Simulation summary

pristine GaP(110), etch step *GaF2 + F2(g) → *GaF2-F + F (on 1 P), where F is shared with Ga (F2 splitting its F-F bond; once the site has reacted with 2 F2), 1.25 nm² surface cell; r²SCAN+rVV10 (remark: the molecule first splits at other atoms; the saddle covers only a later part of the step); Ga-F distance at the transition state (a bond that the reaction forms): 2.30 Å; TS bond distance of the F–F bond cleaved in the reaction: 2.82 Å